DFT results

Crystal & Symmetry & Case & Functional & Remark & Result \\
\hline
gallium nitride (GaN) & - & substitutional Sr impurity at the Ga site, charge 0, spin 1/2, about Cs symmetry, nucleus: Ga with 4 N at 1.92 to 1.98 Å, 1.98 Å from the atom with the most spin & PBEsol on HSE06 geometries & - & CQ(⁶⁹Ga) 20.0 MHz; ∫(ρ↑ − ρ↓) dV over the atom's Voronoi cell -0.001 electrons \\
beta-gallium oxide & No. 12 & Sn–Zn defect pair (Sn_Ga–Zn_Ga), charge +1, spin 1/2, on the Ga site with 4 O at a mean 1.84 Å and the Ga site with 6 O at a mean 2.00 Å, about Cs symmetry, nucleus: Ga with 6 O at 1.88 to 2.10 Å, 4.36 Å from the atom with the most spin, mean of 2 alike & HSE06 & the sign means little, as η is near 1 & CQ(⁶⁹Ga) 16.7 MHz; electric field gradient asymmetry parameter 0.96 \\